First-principles data

- restructured a-Si$_{3}$N$_{4}$ with NH$_{2}$ and NH groups after adsorption of 3.4 HCl molecules per nm², 1.16 nm² cell: HSE06//r²SCAN+rVV10 (remark: a rebuilt layer, which a real surface needn't reach; one patch of a glass that a learned potential made) highest occupied state of the slab's upper half relative to the vacuum level -6.42 eV, LUMO energy of the top half of the slab with respect to the vacuum level -1.19 eV
- reconstruction of the clean β-phase Ga$_{2}$O$_{3}$ (010) face, after HBr adsorption (7.3 molecules nm⁻²), 1.37 nm² cell: HSE06//r²SCAN+rVV10 (remark: a rebuilt layer, which a real surface needn't reach) highest occupied state of the slab's upper half relative to the vacuum level -7.99 eV, LUMO energy of the top half of the slab with respect to the vacuum level -4.16 eV